crystal	space group	system	method	result	measured
V₄CN₃	Pm-3m, no. 221	-	SevenNet-l3i5 (machine-learned potential)	V/N 8.8 Å^3/atom	-
YInSi2O7	C2	-	r²SCAN	theoretical lowest direct bandgap 4.353 eV	-
ordered CdBiS₂I₀.₅Br₀.₅	Cm, no. 8	-	GLLB-SC	theoretical lowest direct bandgap 3.192 eV	-
β-GaSe	P63/mmc	+2.4% biaxial strain in the (0001) plane, other dimensions held	PBE+D3(BJ)	nearest-neighbor distance averaged over all atoms 2.485 angstrom; minimum first-shell coordination distance d_min of Ga 2.460 angstrom; largest Ga–ligand distance in the first coordination shell 2.510 angstrom	-
rock-salt CaO	Fm-3m	-	r²SCAN	static dielectric constant ε_0 14.1	static permittivity = 11.6
CuAlI₄	-	freestanding sheet, -0.5% in-plane biaxial strain	PBE+D3(BJ)	electron effective mass 0.60 m_0	-
ordered Mg₀.₅Zn₀.₅S₀.₇₅Se₀.₂₅	Amm2, no. 38	-2% biaxial strain parallel to (100)	HSE06@PBE	theoretical lowest direct bandgap 3.241 eV	-
Ba₃MgV₂O₉	P-3m1, no. 164	-	PBE+U	maximum local spin moment 0.000 μB	-